Computed values

Formula, Space group, Theory, Remark, Energy relative to the composition-weighted average of Cs2PdHgI6 and Rb2PdHgI6 in their I4/mmm forms [meV per atom]
CsHgI6PdRb, #119, HSE06, doubtful: it includes the strain energy of another functional's geometry, 0.288